DFT results

Crystal; Symmetry; Theory; Magnetic moment [Bohr magnetons per atom]
Sr3LaBi4Cu2O12; P1; r²SCAN+rVV10; 0.00
MgVF6; C2/m; r²SCAN+U; 0.12